DFT results

L12 zirconium trialuminide (Pm3̄m) by LAK (remark: doubtful: it includes the strain energy of another functional's geometry) → ΔH_mix from the Fm3̄m end members Zr and Al -528.6 meV/atom